SnGeSi6O16 (space group C2/m)
functional: rigid-ion Morse (force field)
compression modulus: 293 GPa